Calculated properties

rev-vdW-DF2 run on the reaction SiI2N(C(CH3)(NCH(CH3)2))(CH(CH3)2)* → SiIN(C(CH3)(NCH(CH3)2))(CH(CH3)2)* + I* on Ni/Si-terminated NiSi(111) (remark: not checked against measurements; the surface itself rearranges) finished: energy of reaction with all species adsorbed separately = -0.66 eV
optB88-vdW//rev-vdW-DF2 run on scission of surface-bound HCOOH into surface-bound HCO and OH on Ru(10-15) (remark: the same calculation in rev-vdW-DF2 missed its lab check) finished: barrier height from the adsorbed reactant to the transition state = 0.39 eV, E_TS − E(gas-phase reactant) = -0.90 eV
HSE06//r2SCAN+rVV10 run on bare Si(111), with adatoms and rest atoms (2×2) (remark: a thin slab's edges, which may be those of its other face) finished: E_V relative to E_vac = -5.21 eV, E_CBM (vs. vacuum) = -4.20 eV
RPBE run on a single Ti adatom on Cu(111) under 1.5% of biaxial tension (remark: not checked against measurements) finished: lowest-barrier direction's hop activation energy = 0.008 eV